Cd$_2$ZnHgTe$_4$ in No. 8 / vdW-DF-C09 / mixing enthalpy with respect to Cm CdHgTe$_2$ and Cm CdZnTe$_2$: 3.660 meV atom⁻¹